DFT results

[optB88-vdW] V2SeS3H2 (Pm, no. 6): energy of mixing from VSe2H and VS2H in the R3m structure = 1.282 meV/atom